{"formula": "Ni(PF3)4 adsorbed on Al/Ni-terminated NiAl(110) precovered with 21.9 Ni per nm²", "case": "1.64 nm² cell", "xc": "r2SCAN+rVV10//rev-vdW-DF2", "remark": "the same calculation in rev-vdW-DF2 missed its lab check on clean surfaces; may include the slab's own magnetism; the program warned about an electronic state", "adsorption energy E_ads (negative = bound) [eV]": -0.72, "adsorption energy relative to that on the clean surface (positive = destabilized) [eV]": -0.20}
{"formula": "GaEt3 adsorbed on TiN(111), with a full layer of O in the places of the next N", "case": "undissociated, 1.08 molecules/nm²", "xc": "vdW-DF2", "remark": "not checked against measurements; an idealized termination", "adsorption energy (negative if bound) [eV]": -0.74}
{"formula": "H2 adsorbed on amorphous SiO2 functionalized with Si-CH3 groups at 4.1 per nm²", "case": "undissociated, 0.69 molecules/nm²", "xc": "ωB97M-V//r2SCAN+rVV10", "remark": "not checked against measurements; one small patch, and a learned potential made the glass", "adsorption energy (negative if bound) [eV]": -0.11}
{"formula": "Co(CO)3(NO) adsorbed on amorphous Al2O3 with 7.2 OH per nm²", "case": "coverage 0.90 per nm², intact", "xc": "r2SCAN+rVV10", "remark": "not checked against measurements; one small patch, and a learned potential made the glass; the surface is metastable, as it has a lower form", "adsorption energy (negative if bound) [eV]": -0.68}
{"formula": "Hf(NMe2)4 adsorbed on W(110), with half a layer of O in threefold hollows (2×1)", "case": "undissociated, 0.88 molecules/nm²", "xc": "r2SCAN+rVV10", "remark": "not checked against measurements; partly dissociated, with a bond stretched by over 18%; at best metastable, as a reacted form is lower in r2SCAN+rVV10", "adsorption energy (negative if bound) [eV]": -3.05}
{"formula": "Cl2 adsorbate on a fluorinated m-HfO2(-111) slab, 18.3 F atoms/nm²", "case": "undissociated, 0.76 molecules/nm²", "xc": "HSE06-D3//r2SCAN+rVV10", "remark": "not checked against measurements; the surface is metastable, as it has a lower form", "adsorption energy (negative if bound) [eV]": -0.37}
{"formula": "CH2CCH2 adsorbed on the Mo(321) surface", "xc": "rev-vdW-DF2", "remark": "this method missed its lab check", "adsorption energy E_ads (negative = bound) [eV]": -3.04, "E_f (vs. CH4(g), H2(g)) [eV]": 1.66}
{"formula": "cyclo[CH2CH2CH2CHCH] adsorbed on Si/Ti-terminated C54-TiSi2(131) (axes a < b < c)", "xc": "r2SCAN+rVV10//rev-vdW-DF2", "remark": "the same calculation in rev-vdW-DF2 missed its lab check", "adsorption energy E_ads (negative = bound) [eV]": -1.39, "E_f (vs. CH4(g), H2(g)) [eV]": 4.03}